{"compound": "SrCu2Ga5", "space_group": "Immm", "method": "r2SCAN meta-GGA", "imaginary dielectric function ε2 (interband only) at 3 eV": 13, "imaginary dielectric function ε2 (interband only) at 5 eV": 5.6}